DFT results

Task: estimate the DFT (r2SCAN) result for epsilon-Bi2O3 [Pccn] (-1.5% biaxial strain in the (100) plane).
Answer: lattice strain perpendicular to the (100) planes 1.823 %

Task: estimate the DFT (r2SCAN) result for CaCdCu4O6 [Pmm2] ((100)-plane biaxial strain: +3%).
Answer: lattice strain perpendicular to the (100) planes -1.725 %